Formula; Space group; Functional; m_spin(Gd) [μ_B]; measured
LiGdF4; I41/a; HSEsol; 6.87; -
B1 gadolinium monoarsenide; -; revPBE+D3; 6.93; -
monoclinic Gd(NO3)(OH)2; P21; DFT (PBE); 6.84; -
orthorhombic GdScS3; Pnma; DFT (PBEsol); 6.88; -
monoclinic GdCd4O(BO3)3; Cm; rev-vdW-DF2; 6.78; -
hcp gadolinium metal; P63/mmc; optB88-vdW; 7.22; ordered moment 6.44 μB (single crystal, for Gd, local 4f moment by spin density integration, below saturation at unstated measurement temperature, excludes conduction electron polarization, polarized neutron diffraction)
orthorhombic GdSi (gadolinium monosilicide); Pnma; optB86b-vdW; 7.03; -
GdIr2; Fd-3m; BEEF-vdW; 6.98; -
perovskite gadolinium scandium oxide; -; rVV10; 6.78; -
C15 GdPt2; -; r2SCAN0; 7.15; -
hexagonal Gd5Si3; P63/mcm; vdW-DF3-opt2; 7.11; -
orthorhombic GdPd; Cmcm; r2SCANh; 7.18; -
CsGdHgSe3; Cmcm; hybrid DFT (HSE06); 7.01; -
orthorhombic Ba3Gd2P4S16; Pbcn; rVV10; 6.89; -
orthorhombic CsGdCdSe3; Cmcm; PBE0; 7.01; -
cubic GdIn3; Pm-3m; rev-vdW-DF2; 7.00; -